1. O incorporated interstitially at the interface of a commensurate heterostructure of tetragonal WSi2(110) and Ta-terminated WC-type TaN(0001), lowest-energy site, one solute atom per 0.71 nm², 4:9 surface unit cell match, twist angle 0.2°, TaN strain 3.1% and 2.3%: DFT (r2SCAN) (remark: an idealized interface, with no sites tried inside the TaN) nearest Ta neighbour distance from the O solute 2.03 Å, nearest W neighbour distance from the O solute 2.13 Å, nearest Si neighbour distance from the O solute 2.48 Å, nearest N neighbour distance from the O solute 2.71 Å, QTAIM charge of the O solute -1.30 e, O solute Voronoi volume 10.6 Å³